First-principles data

r2SCAN on r2SCAN+rVV10 geometries run on 2H-stacked WS2 (P63/mmc) in which chlorine substitutes for 1% of the sulfur atoms (impurity density 3.7×10²⁰ cm⁻³), ordered uncharged dopants in a bulk layered crystal, r2SCAN+rVV10-optimized lattice of the undoped material, spin-orbit effects ignored (remark: not checked against measurements; its carriers are neither clearly free nor bound; the conduction band edge is ill-defined) finished: dopant-induced shift of the lowest CBM sublevel = -0.079 eV, CB-edge spectral weight in the lowest split level = 72 %, energy shift on doping of the second-lowest component of the split conduction band minimum = 0.026 eV, spectral weight of the second-lowest CBM-derived level = 12 %, doping-induced shift of the third-lowest sublevel of the split conduction band edge = 0.073 eV, spectral weight of the third-lowest level into which the conduction band edge splits = 8 %